r²SCAN predicts that monoclinic Ba₄Sr₃MgSn₄ [No. 6] has a ΔHf of -0.7 eV atom⁻¹.

MACE-MPA-0 (machine-learned potential) gives Sc2TiLaO6 [R3] a ΔHf of -3.4 eV atom⁻¹.

LDA gives trigonal TaW₃Se₇Te [No. 156] (remark: doubtful: it includes the strain energy of another functional's geometry) a ΔHf of -0.6 eV atom⁻¹.

rVV10 predicts that MgCrMn2B4 [Pmmm] has a ΔHf of -0.3 eV atom⁻¹.

LDA gives tetragonal Cu₉Ni₂Au [No. 123] (remark: doubtful: it includes the strain energy of another functional's geometry) a ΔHf of 0.0 eV atom⁻¹.

rev-vdW-DF2 gives hexagonal VTe₂ [No. 187] (ferromagnetic configuration) a ΔHf of -0.3 eV atom⁻¹.

HSE06+D3(BJ) gives triclinic C₅H₅NS₃ [No. 2] (remark: doubtful: it includes the strain energy of another functional's geometry) a ΔHf of 0.0 eV atom⁻¹.

GGA-PBEsol gives tetragonal Ba₃SrNi₂As₂O₁₂ [No. 115] a ΔHf of -1.8 eV atom⁻¹.

r²SCAN gives tetragonal Mn₃Pt₁₂Cu [No. 123] a ΔHf of -0.4 eV atom⁻¹.

r²SCAN gives tetragonal U₃Si₂C₂ [No. 139] (remark: doubtful: it includes the strain energy of another functional's geometry) a ΔHf of -0.4 eV atom⁻¹.

SCAN+rVV10 predicts that monoclinic In₂CdTe₂ [No. 11] (remark: doubtful: it includes the strain energy of another functional's geometry) has a ΔHf of -0.2 eV atom⁻¹.

GGA-PBEsol predicts that RbGeBi [P63mc] has a ΔHf of -0.2 eV atom⁻¹.

r²SCAN predicts that TaCu5 [P-62m] has a ΔHf of 0.1 eV atom⁻¹.

LDA predicts that orthorhombic Mg₄Pd₃Cu [No. 63] (remark: doubtful: it includes the strain energy of another functional's geometry) has a ΔHf of -0.6 eV atom⁻¹.

GGA-PBEsol gives monoclinic Ba₂Cu₂HfS₅ [No. 12] a ΔHf of -1.5 eV atom⁻¹.

r²SCAN predicts that tetragonal La₂FeIr₄Si₃ [No. 115] (remark: not the ground state) has a ΔHf of -1.0 eV atom⁻¹.

RPA@r2SCAN gives hexagonal CaAuBi [No. 194] a ΔHf of -0.6 eV atom⁻¹.

rVV10 gives triclinic BiSb₃P₄O₄ [No. 1] a ΔHf of -0.8 eV atom⁻¹.

r²SCAN gives monoclinic Cu₄CdSi₂S₇ [No. 5] a ΔHf of -0.6 eV atom⁻¹.

GGA-PBEsol predicts that hexagonal Au₂Al [No. 194] has a ΔHf of -0.3 eV atom⁻¹. Measurements on Au2Al (γ) find a formation enthalpy of -104.7 kJ/mol.

r²SCAN predicts that orthorhombic LuZr₄In [No. 65] has a ΔHf of -0.2 eV atom⁻¹.

HSE06 gives rhombohedral CoCu₂In₄ [No. 166] (remark: doubtful) a ΔHf of 0.1 eV atom⁻¹.

PET-OMAD-S (machine-learned potential) gives rhombohedral LiVSe₂ [No. 160] a ΔHf of -1.0 eV atom⁻¹.

AM05 predicts that trigonal B₆P₂AsSb₃ [No. 156] (remark: doubtful: it includes the strain energy of another functional's geometry) has a ΔHf of 0.2 eV atom⁻¹.

HSE06 predicts that tetragonal CoRh [No. 129] (remark: doubtful: it includes the strain energy of another functional's geometry) has a ΔHf of -0.1 eV atom⁻¹.

HSE06 predicts that trigonal Hf₄VS₈Te₂ [No. 156] (remark: doubtful: it includes the strain energy of another functional's geometry) has a ΔHf of -1.5 eV atom⁻¹.

GGA-PBEsol gives tetragonal RbMgCuTe₂ [No. 119] a ΔHf of -0.7 eV atom⁻¹.

MACE-MPA-0 (machine-learned potential) predicts that cubic PdCu₄Ag [No. 216] has a ΔHf of 0.0 eV atom⁻¹.

r2SCAN+SOC gives YHfZr6Cu4 [I4mm] a ΔHf of -0.1 eV atom⁻¹.

LDA predicts that monoclinic SnMo₂S₈ [No. 12] (remark: doubtful: it includes the strain energy of another functional's geometry) has a ΔHf of -0.4 eV atom⁻¹.

PET-MAD-S 1.6 (machine-learned potential) predicts that rhombohedral In₄AlN₄Sb [No. 160] has a ΔHf of -0.3 eV atom⁻¹.

MACE-MPA-0 (machine-learned potential) predicts that orthorhombic Cd₂La₃YO₈ [No. 38] has a ΔHf of -2.6 eV atom⁻¹.